[DFT (r2SCAN)] Mg2HfNb6O11 (P-3m1), (10-10) surface: work function Φ = 3.48 eV
[DFT-PBE] CuAu-type CdPd(1 0 1): work function Φ = 4.45 eV